DFT results

Co2NiCu3 (P3m1), (11-20) surface, 6.2 Å film / HSE06 hybrid DFT / theoretical Eg: 0.00 eV
BaCu2Si (Pmmn), (100) surface, 4.2 Å film / r2SCAN meta-GGA / average nearest-neighbour interatomic distance: 2.553 Å / geometric slab thickness excluding atomic radii: 2.568 Å / shortest nearest-neighbor distance: 2.361 Å
SnRh8 (I4/mmm, no. 139) / AM05 (remark: doubtful: it includes the strain energy of another functional's geometry) / enthalpy of formation: -0.06 eV per atom
ZnCo4Sc (F-43m, no. 216) / r2SCAN meta-GGA / density of states within about 0.4 eV of the Fermi energy: 0.880 states/eV per atom / spin polarisation of the electronic states near the Fermi level: -53.82 % / maximum local spin moment: 1.755 μ_B
In6YCa (P4/mmm, no. 123), point defect Hf_Y, 1 out of 4 / SCAN+rVV10 / density of states within about 0.4 eV of the Fermi energy: 0.427 states/eV per atom
Pb7S5SeTe (Cm, no. 8), neutral point defect V_Pb (site 4 of 7), 42-atom supercell, referenced to the pure elements / DFT (PBEsol) (remark: doubtful: it relaxed to a cell whose proportions differ from the given one's by over 8%) / E_form: 2.15 eV
Ga6PdBa (P4/mmm, no. 123), point defect Cu_Pd, 1 out of 4 / HISS / density of states within about 0.4 eV of the Fermi energy: 0.232 states/eV per atom
Zr5TeS3 (Cm) / r2SCAN meta-GGA / volume: 21.6 Å3/atom